Computed values

crystal, symmetry, system, method, remark, result
tetragonal Cd4HgSeTe4, I-4m2, -, PET-OMAD-S (machine-learned potential), without LO-TO splitting, highest optical phonon frequency at Γ 168 cm-1
monoclinic F2O2Pb2Sr, C2/m, -, HSE, -, calculated band gap Eg 3.39 eV
monoclinic CsKO3Sn2, C2, -, r²SCAN, -, V/N 24.0 Å³ per atom
monoclinic CdNa2SeSiTe3, Cm, -, r²SCAN0+SOC, -, calculated band gap Eg 2.16 eV
V3Ag2, Fmmm, -, rev-vdW-DF2, -, calculated band gap Eg 0.00 eV
cubic Ge5N8Si, F-43m, (111) plane strained biaxially by -1.5%, HSE12s, -, calculated band gap Eg 3.46 eV
trigonal SnTe4Ti, P3m1, (0001) plane strained biaxially by +0.75%, r²SCAN+rVV10, -, DOS within ~0.2 eV of EF 0.433 states/eV per atom; energy difference ΔE with respect to the unstrained lattice 0.660 meV/atom; mean biaxial stress (tension positive) 0.557 GPa
trigonal Al2AsP, P3m1, (0001) plane strained biaxially by +1.2%, PET-OMAD-S (machine-learned potential), -, energy difference ΔE with respect to the unstrained lattice 3.121 meV/atom; mean biaxial stress (tension positive) 1.901 GPa